Computed values

According to DFT (r2SCAN), a neutral Y interstitial in La3Y2Sn3 (space group P63/mcm) (32-atom cell) has a maximum host-atom displacement of 2.100 Å.

According to DFT (r2SCAN), a neutral interstitial H atom (H(i)) in YAgPd6O8 (space group Pm-3) (32-atom cell) has a maximum host-atom displacement of 0.141 Å.

According to DFT (r2SCAN), a neutral Ti interstitial (Ti(i)) in Nb3TiC2Ge2 (space group P3m1) (32-atom cell) has a maximum host-atom displacement of 1.883 Å.

According to DFT (r2SCAN), a neutral I-on-Te antisite defect (I(Te)) in BaTeI (space group C2/m) (30-atom cell) has a maximum host-atom displacement of 0.541 Å.

At the DFT (r2SCAN) level, a neutral Cd interstitial (Cd(i)) in Cd4HgZnS6 (space group P3m1) (36-atom cell) shows a maximum host-atom displacement of 1.551 Å.

At the DFT (r2SCAN) level, a neutral S interstitial (S(i)) in Mo3S3I (space group R-3) (28-atom cell) shows a maximum host-atom displacement of 0.781 Å.

According to DFT (r2SCAN), a neutral Li interstitial (Li(i)) in K2LiSb (space group Cmcm) (32-atom cell) (remark: doubtful: the result may have an error that comes from the set-up or the analysis) has a maximum host-atom displacement of 1.696 Å.

According to DFT (r2SCAN), a neutral Zn interstitial (Zn(i)) in MgLa2Zn3Al4 (space group P-4m2) (30-atom cell) (remark: doubtful: the result may have an error that comes from the set-up or the analysis) has a maximum host-atom displacement of 1.912 Å.

At the DFT (r2SCAN) level, a neutral Sc interstitial (Sc(i)) in CsScS2 (space group R-3m) (28-atom cell) shows a maximum host-atom displacement of 0.390 Å.

According to r2SCAN+D3(BJ), a neutral Cu interstitial in CuI2O6 (space group P21/m) (36-atom cell) has a maximum host-atom displacement of 0.517 Å.

At the DFT-PBEsol level, a neutral O interstitial (O(i)) in copper(II) sulfate (space group P-42c) (24-atom cell) shows a maximum host-atom displacement of 0.651 Å.

At the hybrid DFT (HSE06) level, the neutral O vacancy (V(O)) (3-fold site) in nickel selenite (space group Pnma) (40-atom cell) (remark: not the ground state) shows a maximum host-atom displacement of 0.175 Å.

According to DFT (r2SCAN), a neutral interstitial Ne atom (Ne(i)) in K2SiAs2 (space group Ibam) (30-atom cell) has a maximum host-atom displacement of 0.112 Å.

At the DFT (r2SCAN) level, a neutral Ge interstitial (Ge(i)) in GeNb2SiSb2 (space group P-4m2) (24-atom cell) shows a maximum host-atom displacement of 2.058 Å.

According to DFT (r2SCAN), a neutral interstitial O atom (O(i)) in Ti3Si (space group Pm-3n) (32-atom cell) has a maximum host-atom displacement of 0.141 Å.

At the DFT (r2SCAN) level, a neutral N interstitial in Y3PdAuAgIn3 (space group P3) (27-atom cell) shows a maximum host-atom displacement of 0.484 Å.